Simulation summary

a learned potential run on Si-Ta-Al-O-N glass (cation ratio Si:Ta:Al = 61:34:5, N/(N+O) = 0.31) finished: density = 4.428 g/cm3, atomic density (N) = 70.17 atoms/nm³, average cation coordination number = 4.367
a learned potential run on Si0.52Al0.3Y0.18Ox glass finished: density = 2.930 g/cm3, atomic density (N) = 72.82 atoms/nm³, average cation coordination number = 4.512